First-principles data

MgCdSSe (Pm), (010) surface, 14.6 Å film | DFT (r2SCAN) | calculated minimum vertical band gap 2.548 eV
ZnSr2PAs (P21/m), (100) face, 7.0 Å thick layer | HISS | calculated minimum vertical band gap 1.331 eV
Pb2CsF5 (I4/mmm), (100) face, 4.7 Å thick layer | hybrid DFT (HSE06) (remark: doubtful: the cells may differ in a second way, such as a distortion that only some of them made, so their differences needn't come from the stated change) | calculated minimum vertical band gap 5.827 eV
InSiTe3 (P-31m), two-dimensional crystal, 3L | PBEsol+D3 | calculated minimum vertical band gap 0.566 eV
ZnLiRbO2 (C2/m), (110) face, 12.7 Å thick layer | hybrid DFT (HSE06) | calculated minimum vertical band gap 2.913 eV
CdI2-type CaI2 (P-3m1) | DFT (LDA) | calculated minimum vertical band gap 3.890 eV
Sb4S2SeTe3 (Cm) | HISS+SOC | calculated minimum vertical band gap 0.783 eV
ThSe2Cl2 (C2/m), two-dimensional crystal, thickness 1 layer | MGGAC | calculated minimum vertical band gap 2.713 eV
α-RuP4 (P21/c), (010) face, 4.7 Å thick layer | evGW0@PBEsol | calculated minimum vertical band gap 0.955 eV [measured: bulk RuP4 (r, CdP4 type, P21/c): band gap 0.38 eV (powder, 300 to 500 K, thermal gap, twice the resistivity activation energy, resistivity vs temperature)]
Sb4SSeTe4 (Cm) | DFT (LDA) | calculated minimum vertical band gap 0.414 eV
ordered MoSe0.5S1.5 (Pm), two-dimensional crystal, 2L | HSE06+D3 | calculated minimum vertical band gap 1.874 eV
SnLi2K2Te4 (Fmm2) | hybrid DFT (HSE06) | calculated minimum vertical band gap 1.925 eV | directionally averaged hole effective mass (harmonic mean) 0.625 m_e
CaLiAs (Pnma), (001) face, 3.9 Å thick layer | hybrid DFT (HSE06) | calculated minimum vertical band gap 1.441 eV
IrTaO4 (C2/m), (001) face, 12.7 Å thick layer | HISS+SOC | calculated minimum vertical band gap 2.916 eV
ordered Hf0.75Zr0.25S2 (R-3m), two-dimensional crystal, 2L | N12-SX | calculated minimum vertical band gap 2.032 eV
Zr3Sn2Se8 (C2/m), (110) face, 20.0 Å thick layer | hybrid DFT (HSE06) | calculated minimum vertical band gap 1.312 eV